Calculated properties

With r2SCAN+rVV10, we obtain for ScZnCsTe3 (space group Cmcm, #63) a net magnetic moment of 0.0 μB per atom.
Calculations on Hg3Te2Se (space group Imm2, #44) with DFT (r2SCAN) yield a net magnetic moment of 0.0 μB per atom.
With DFT (r2SCAN), we obtain for LaCa3Te4 (space group Pm-3m, #221) a net magnetic moment of 0.0 μB per atom.
Calculations on Ga2Mg2Se2S3 (space group P-3m1, #164) with DFT (r2SCAN) yield a net magnetic moment of 0.0 μB per atom.
Calculations on ordered GeTe0.25Se0.75 (space group R3m, #160) with r2SCAN+rVV10 yield a net magnetic moment of 0.0 μB per atom.
With DFT (PBEsol), we obtain for SiTeS (space group P2_1/c, #14) a net magnetic moment of 0.0 μB per atom.
Calculations on BaW3O10 (space group P21/c) with r2SCANh yield a net magnetic moment of 0.0 μB per atom.
Calculations on Ba6YMnB6O18 (space group P-1, #2) with r2SCAN+U (remark: the magnetic order is undecided) yield a net magnetic moment of 0.1 μB per atom.
Calculations on half-Heusler SnPdTi (space group F-43m, #216) with hybrid DFT (HSE06) yield a net magnetic moment of 0.0 μB per atom.
Calculations on Ag3AsS4 (silver thioarsenate) (space group Pmn2_1, #31) with hybrid DFT (HSE06) yield a net magnetic moment of 0.0 μB per atom.
With DFT (r2SCAN), we obtain for Ba4SrO5 (space group R-3m) a net magnetic moment of 0.0 μB per atom.
Calculations on La2SrO4 (space group Fd-3m, #227) with hybrid DFT (HSE06) yield a net magnetic moment of 0.0 μB per atom.